First-principles data

Ir in Fm-3m, freestanding (110) thin film (t = 0.41 nm), at 300 K, for charge transport in the [1-10] direction in a slab of 3 atomic planes; PBEsol + non-self-consistent spin-orbit coupling on rescaled r²SCAN geometries (remark: not checked against measurements); ballistic-limit G/W (chemical potential shift Δμ = -0.2 eV) 7.44 G₀/nm; ballistic-limit G/W (chemical potential shift Δμ = -0.1 eV) 7.19 G₀/nm; ballistic-limit G/W (chemical potential shift Δμ = +0.1 eV) 8.74 G₀/nm; ballistic-limit G/W (chemical potential shift Δμ = +0.2 eV) 10.4 G₀/nm
Rh in Fm-3m, freestanding (111) thin film (t = 0.66 nm), 3 atomic layers thick, top surface covered by an ordered nitrogen overlayer at 8 atoms nm⁻², T = 300 K, current ∥ [10-1]; r²SCAN (remark: not checked against measurements; magnetic here, unlike the bulk, perhaps spuriously; functionals differ widely on its moments; the adsorbed layer is unstable against desorbing as molecules); Sharvin conductance per unit width 11.2 G₀/nm; conductance per unit cross-section in the ballistic limit 1.31 ×10¹⁵ S/m²; Sharvin conductance per unit area relative to the bulk value 0.567; σ/σ_bulk in the constant relaxation time approximation with τ = τ_bulk 0.327; majority-spin fraction of the ballistic conductance 48 %; ballistic conductance normalized to the clean-film value in the same crystallographic direction 0.631